DFT results

hafnium germanate (HfGeO4) in No. 115 by GGA-PBEsol → m_e* 0.23 m_e
CoNi3Ge2Si2 in Pm, +2.25% biaxial strain in the (001) plane by GGA-PBEsol → calculated bandgap 0.00 eV
TlZnLaMoO6 in No. 216 by PET-OMat-S (machine-learned potential) → lowest Γ-point phonon frequency excluding acoustic modes (imaginary reported as negative) -196.1 cm^-1
Pb3ZrTi2O9 in No. 6, +3.6% biaxial strain in the (001) plane, other dimensions held by GGA-PBE → calculated minimum direct band gap 2.238 eV
CuAlNBr in No. 160 by rev-vdW-DF2 → formation energy -0.04 eV/atom
Al3Ni2 in No. 166 by GGA-PBE → a-axis lattice constant 2.774 Å, c lattice constant 30.95 Å, crystallographic density D_x 4.789 g cm⁻³, mean nearest-neighbour (NN) spacing 2.500 Å [observed: Al3Ni2 (P-3m1): density 4.787 g/cm³ (X-ray)]
Ge9Si in No. 160, -1.5% biaxial strain in the (0001) plane by GGA-PBE → V/N 23.1 A^3/atom
Li2ZnO2 in No. 14 by mBJ → m_e* 0.60 m_e
PbTi2ZrO6 in No. 123 by MACE-MPA-0 (machine-learned potential) → V/N 12.0 A^3/atom
Ge5Si9 in No. 5, -0.8% biaxial strain in the (001) plane by GGA-PBE → a-axis lattice constant 12.36 Å, cell length b 5.527 Å, c lattice constant 8.852 Å, crystallographic density D_x 3.417 g cm⁻³, mean nearest-neighbour (NN) spacing 2.386 Å, shortest bond length from Si to its first coordination sphere 2.364 Å
CdZn4S3Se2 in No. 160 by PET-MAD-S 1.6 (machine-learned potential) → C44 22.04 GPa, Poisson's ratio (Hill) 0.320, longitudinal wave speed c_L in a polycrystal 4.600 km s⁻¹, polycrystalline shear wave velocity 2.366 km s⁻¹, θ_D^el 281.7 K
W2Mn3Si in No. 194 by GGA-PBE → V/N 12.7 A^3/atom